Calculated properties

Compound, Space group, Case, Method, Remark, Result
Al3Hf, I4/mmm, "free-standing 1.88 nm thick (112) film, D022 structure, 8 atomic layers, 300 K, current along [11-1]", r²SCAN, not checked against measurements, ballistic Landauer conductance per unit width at μ − EF = -0.2 eV 9.00 G₀/nm; ballistic Landauer conductance per unit width at μ − EF = -0.1 eV 8.04 G₀/nm; ballistic Landauer conductance per unit width at μ − EF = +0.1 eV 8.50 G₀/nm; ballistic Landauer conductance per unit width at μ − EF = +0.2 eV 7.86 G₀/nm
otherwise Cl-covered Si(001)-2×1, -, "reaction GeH3SiH3(g) → GeH3* + SiH3* (dissociative adsorption) at the two atoms of one dimer (bare Si and bare Si), 2.36 nm² cell", HSE06-D3(BJ)//r²SCAN+rVV10, "its k-points omit Γ, so the gap may be too wide", "calculated energy gap of the unreacted thin slab including surface states 1.56 eV; vacuum-aligned highest occupied eigenvalue of the initial slab -6.32 eV; vacuum-aligned lowest empty level of the slab before the surface reaction -4.76 eV; calculated thin-slab Eg at the TS including surface states 1.69 eV; calculated final-state thin-slab band gap (products adsorbed, surface states included) 2.29 eV"
"one Nb atom on free-standing monolayer 1T-PtSe2 with two Se vacancies, one in each face and as close as they can be", -, -, r²SCAN+rVV10, not checked against measurements; may not be converged; a trap on the path costs more to leave, energy barrier for passing through the monolayer from the landing site 0.97 eV
dissociation of adsorbed Al(iPr-amd)(C₂H₅)₂ into adsorbed Al(C₂H₅)₂ and adsorbed iPr-amd on Al-terminated Ni₂Al₃(101̄1), -, "iPr-amd: N,N'-diisopropylacetamidinate", RPBE//rev-vdW-DF2, this method puts whole depositions too far uphill, ΔE of reaction with adsorbates at infinite separation -1.20 eV
amorphous In-Ga-Zn oxide (In:Ga:Zn = 5:1:3), -, "Zn atom (bonded to 5 O at 1.99 to 2.19 Å), defect-free, quenched sample 6", LAK on r²SCAN geometries, such values missed their lab check; a learned potential made the glass, C_Q(⁶⁷Zn) 16.9 MHz
(101) face of α-cristobalite (SiO₂) bearing 4.9 single silanols (≡Si–OH) per square nanometre, -, "reaction O-H* + O-AlMe2* → (O)2AlMe* + CH4 (later ligand exchange; following O-H* + AlMe3 → O-AlMe2* + CH4; the grafted Al is bonded to one O and one OH of the surface), 1.63 nm² cell", HSE06-D3(BJ)//r²SCAN+rVV10, -, vacuum-referenced LUMO level of the slab after the step and desorption of any gaseous product -1.35 eV
a-InGaZnO (In:Ga:Zn = 1:1:4), -, "Zn atom (neighbours O at 1.94, 2.00 and 2.01 Å; H at 1.57 Å; nearest metal Zn at 2.85 Å; 1.57 Å from the defect) at an O vacancy with one H 3.6 Å away (charge -1; as H on metal; the missing O was bonded to 2 In and 2 Zn; the metals nearest to the vacant site are In at 1.8 Å, In at 2.1 Å, Zn at 2.3 Å, Zn at 2.4 Å and In at 3.5 Å)", LAK on r²SCAN geometries, "such values missed their lab check; a learned potential made the glass; it may ionize in a larger cell; metals trap two of the electrons, and in HSE06 such forms are almost never as stable as charge +1", C_Q(⁶⁷Zn) -22.4 MHz; asymmetry parameter η of the electric field gradient tensor 0.14
gaseous Co2(CO)8, -, name: dicobalt octacarbonyl, G0W0@ωB97X-D3(BJ)//ωB97X-D3(BJ), not checked against measurements, "vertical ionization energy from occupied level 13 (counted from the HOMO, degenerate levels as one) 16.4 eV; vertical ionization energy from occupied level 14 (counted from the HOMO, degenerate levels as one) 17.1 eV; vertical ionization energy from occupied level 15 (counted from the HOMO, degenerate levels as one) 19.0 eV; vertical ionization energy from occupied level 16 (counted from the HOMO, degenerate levels as one) 19.5 eV; vertical ionization energy from occupied level 17 (counted from the HOMO, degenerate levels as one) 20.0 eV; vertical ionization energy from occupied level 18 (counted from the HOMO, degenerate levels as one) 35.0 eV"
"α-Ga₂O₃ (R-3c) with 1.56 % of the Ga atoms substituted by Ce, i.e. 6.5×10²⁰ Ce per cm³", -, "periodic array of neutral dopants, at the undoped r2SCAN lattice, no spin-orbit coupling", TASK on r²SCAN geometries, "the same calculation in HSE06 missed its lab check; dopant states pin the Fermi level, so the carrier count is an estimate", Fermi level position with respect to the valence band edge (EF − Ev) 4.926 eV
unfunctionalized MgO(100), -, "ordered monolayer of the phosphonic acid C4H11O3P (R-PO(OH)2 → RPO3H* + H*, R = butyl, H* on a surface anion), 3.79 molecules per nm², 1 per cell", rev-vdW-DF2, -, number of gauche defects in the chains 0 per cell; average number of molecule–surface bonds 2 per molecule; mean bond length between adsorbate O and surface Mg 2.05 angstrom
atomic Cl adsorbed on Si-terminated CoSi2(111) precovered with 0.7 iPr-dad per nm², -, "1.49 nm² cell, iPr-dad: 1,4-diisopropyl-1,4-diazabutadiene", r²SCAN+rVV10//rev-vdW-DF2, the same calculation in rev-vdW-DF2 missed its lab check on clean surfaces, E_ads (negative if bound) -3.35 eV
reaction Ru(tmm)(CO)2* → Ru(tmm)(CO)* + CO* on Al/Ru-terminated RuAl(110), -, tmm: trimethylenemethane, harmonic transition-state theory on RPBE//rev-vdW-DF2, -, "200 °C forward rate constant, log10(k/s⁻¹) 10.5; 300 °C forward rate constant, log10(k/s⁻¹) 11.0; 400 °C forward rate constant, log10(k/s⁻¹) 11.3; log10 of the site-normalized backward rate constant in s⁻¹ at unit coverages, 300 °C 4.0"
DB_In (back bonds to 2 P + 1 O) near the Al₂O₃/InP interface on the In-terminated (001) face of InP, -, "0.4 Å into the InP from interface 2, the lower cation-terminated (001) face of InP against Al2O3, total charge +1, reaction: In-H → bare In + H in a nearby bond", r²SCAN, one path at one site in one model; the bonds that change differ from those named; the products have a lower arrangement; only H's modes are counted; not checked against measurements, "zero-point energy of the transition state minus that of the reactant state, with hydrogen -0.045 eV; ZPE(TS) − ZPE(initial state), D isotope -0.032 eV; ZPE(transition state) − ZPE(final state) for hydrogen -0.069 eV; ZPE(transition state) − ZPE(final state) for deuterium -0.049 eV; ZPE(final state) − ZPE(initial state), H isotope 0.024 eV; ZPE correction to the reaction energy (D) 0.017 eV"
the reaction CHCC* → CHC* + C* on Hf/N-terminated HfN(100), -, -, RPBE//rev-vdW-DF2, "the barrier may be too low, as DFT didn't follow the whole path; a much lower path may exist", barrier height from the adsorbed reactant to the transition state 1.97 eV
H₂PO₄⁻-assisted Si–O hydrolysis step in the aqueous etching of SiO₂ (modeled by the Si(OSiH₃)₃-OH cluster), -, "3 further explicit waters, etchant at 1 mol/L, associative path", ωB97M-V/SMD//B3LYP-D4, this method missed its lab check, "relative Gibbs energy of the pre-reactive complex (25 °C, separated reactants as zero) 16.5 kJ mol⁻¹; ΔG‡(TS1) vs. separated reactants (Si–O formation, 25 °C) 52.5 kJ mol⁻¹; G(first intermediate, adduct) − G(separated reactants) at 25 °C 50.7 kJ mol⁻¹; Gibbs free energy of the second transition state (H transfer) relative to the separated reactants at 25 °C 56.1 kJ mol⁻¹; ΔG(separated reactants → adduct Int2) at 25 °C 55.5 kJ mol⁻¹; Gibbs free energy of the third intermediate (adduct) relative to the separated reactants at 25 °C 51.7 kJ mol⁻¹"
SiH₂Cl₂* → SiH₂Cl* + Cl* on Si-terminated C54-TiSi₂(111) with preadsorbed CH₃CH(CH₃)O at 4.4 nm⁻², -, 1.36 nm² cell, r²SCAN+rVV10//rev-vdW-DF2, "the same calculation in rev-vdW-DF2 missed its lab check on clean surfaces' barriers; the layer has a lower arrangement that the search missed; the surface itself rearranges; counts from the reactant's rearranged layer; the top may be too high, as its layer is in a higher form than the reactant's; the search may have missed a lower arrangement of the layer; getting through the layer probably has a higher barrier; it binds differently on the clean surface; the clean surface's value is doubtful", "transition-state energy relative to that on the clean surface, both referenced to the gas phase 1.31 eV"
a-InGaZnO (In:Ga:Zn = 1:4:1), -, "O atom (of a hydroxyl; neighbours Ga at 1.89 Å (which has 5 O), Ga at 1.90 Å (4 O); H at 1.002 Å; 1.0 Å from the defect) at interstitial H (charge -1; as a hydroxyl; nearest metals Ga at 2.3 Å, Ga at 2.4 Å, Ga at 2.6 Å, Ga at 2.7 Å and Ga at 2.8 Å)", HSE06 ΔSCF on r²SCAN geometries, "a learned potential made the glass; metals trap two of the electrons, and in HSE06 such forms are almost never as stable as charge +1; includes a lasting rearrangement of the glass; without the cell's charged background, about 0.2 eV higher per unit of positive charge", O 1s core-level shift (CLS) from the mean O binding energy in the pristine film 1.75 eV
GaF₃(011̄2) (5-fold-coordinated site), -, "ligand transfer F* + HCOOH → HCOO* + HF, which hands HCOO to a top Ga atom (originally bonded to 5 F), 2.01 nm² cell", transition-state theory on RPBE//r²SCAN+rVV10, r2SCAN+rVV10 missed its lab check on barriers; a lower path may exist, log10 of the first-order rate constant in s⁻¹ for reaction of the adsorbed reactant at 150 °C -2.9; log10 of the first-order rate constant in s⁻¹ for reaction of the adsorbed reactant at 250 °C 0.0; log10 of the first-order rate constant in s⁻¹ for reaction of the adsorbed reactant at 350 °C 2.0
MoS₂ monolayer, -, "one impact of a neutral 25 eV Cl atom, incident along the normal, on a line that passes 1.44 Å from S at the top and 1.89 Å from S at the top, slab at 0 K, at the moment of the greatest force on the projectile", r²SCAN molecular dynamics, "one trajectory, not a mean", force felt by the impacting particle 21.7 eV/Å; nearest-neighbour projectile–S separation dNN 1.60 angstrom; projectile depth below the topmost host atom (negative if above) -0.63 angstrom
InN (P63mc) with Sn on 2.78% of the In sites (8.9×10²⁰ cm⁻³), -, "periodic array of neutral dopants, at the undoped r2SCAN lattice, no spin-orbit coupling", LAK on r²SCAN geometries, not checked against measurements, "VBM shift upon doping, with host-core alignment -0.034 eV; remaining spectral weight at the top of the valence band 96 %; Sn contribution to the valence band maximum 0.2 %; CBM shift upon doping, with host-core alignment -0.080 eV; band-unfolding weight of the CBM state 99 %; percentage contribution of tin to the conduction band minimum (CBM) 1.6 %"
"gallium zinc oxide (amorphous, 1 Ga per 1 Zn)", -, "O atom (bonded to 2 Ga and 1 Zn; 2.90 Å from the defect) at an O vacancy holding one H (charge +1; as H on metal; the missing O was bonded to 2 Ga and 1 Zn; nearest metals Ga at 1.8 Å, Zn at 2.1 Å, Ga at 2.8 Å, Zn at 2.9 Å and Ga at 3.2 Å)", r²SCAN, "not checked against measurements; a learned potential made the glass; without the cell's charged background, about 0.2 eV higher per unit of positive charge; with the core hole its sign may differ", "O 1s XPS binding energy shift (initial-state approximation) referenced to the mean of all O sites in the defect-free film 0.10 eV; O 1s binding energy shift in the initial-state approximation, relative to the same atom without the defect 0.17 eV"
hexagonal La2O3, P-3m1, "interstitial O, net spin 0 μB at charge 0 and 1 μB at charge -1, in a metastable form at charge 0", HSE, a lower electronic state was found; one charge is never the lowest (negative U); one vibration describes it poorly; from an extrapolated curve; such values missed their lab check, "Huang–Rhys factor on the q = -1 potential energy surface, starting from the q = 0 structure 230"
rhombohedral AlF₃, -, interstitial Ar, r²SCAN, -, "nearest-neighbour Ar–F distance, charge state +1 2.14 angstrom"
interstitial O defect in the near-interface region of an amorphous HfO₂/monolayer MoS₂ stack, -, "0.1 Å into the monolayer MoS2 from interface 2, bonded to 3 Hf at charge +2, bonded to 3 Hf at charge -2", HSE06+D3(BJ), one site in one model; the defect moves or rebonds away from this site, "total spin moment in charge state +1 1 Bohr magnetons; d(O–Hf), shortest bond of the O atom, q = +1 2.080 angstrom; IAO partial charge on O (charge state +1) -0.77 e; max. Hirshfeld spin per atom (O, q = +1) 0.56 Bohr magnetons"